Computed values

Crystal, Symmetry, System, Functional, Remark, Result
Ni3Al, "Pm-3m, no. 221", nitrogen hopping between interstitial positions, PBEsol on rescaled r²SCAN geometries, "not checked against measurements; run without spin, though r2SCAN would give the crystal moments", activation barrier for 3D migration neglecting zero-point vibrational energy 2.50 eV; energy barrier to diffusion in 3D with zero-point vibrational energy from r2SCAN 2.46 eV
single HfS2 sheet placed on a single polar sheet of CuGaP2Se6, -, "polar layer strained into a √3×√3 on 1×1 coincidence cell at 30° rotation, its side without copper facing HfS2 and its dipole pointing the opposite way", HSE06 on r²SCAN+rVV10 geometries, not checked against measurements, "valence band maximum relative to the vacuum above, at Γ in the supercell's folded zone -6.344 eV; projected weight of the highest-energy valence band state on layer 1 from the bottom 100 %; projected weight of the highest-energy valence band state on layer 2 from the bottom 0.00 %; E_CBM relative to the upper vacuum level, at M in the supercell's folded zone -4.940 eV; layer-projected weight of the conduction band minimum (CBM) on layer 1 from the bottom 1 %; layer-projected weight of the conduction band minimum (CBM) on layer 2 from the bottom 99 %"
"wurtzite AlN with Mg and Hf substituting for 25% and 25% of all cations, respectively, and successively filling neighboring (0001) planes", -, "mechanically free, Al24Mg12Hf12N48 cell, lowest of the unconstrained pathways found for reversing the polarization of 48 formula units", PBEsol, not checked against measurements; its saddle is one of uniform reversal, energy barrier for polarization reversal 35.8 meV per formula unit
"borophosphosilicate glass (Si28B6P4O75, B:P:Si = 3:2:14)", -, "reaction B-O + H2S → B-SH + H-O of one molecule with one B-O bond, one typical site, d(B–O) = 1.38 Å, ∠B–O–P = 142°, attacked B coordination 3 O, leaving O coordination 1 B + 1 P", rev-vdW-DF2 on r²SCAN+rVV10 geometries, "barely checked against measurements; the glass is a bond-switching model; probably about 0.2 eV too low, to judge by coupled cluster on molecules", transition-state energy relative to the gas-phase molecule and pristine glass 1.77 eV; ΔE‡ relative to the molecule's lowest minimum beside the bond 1.84 eV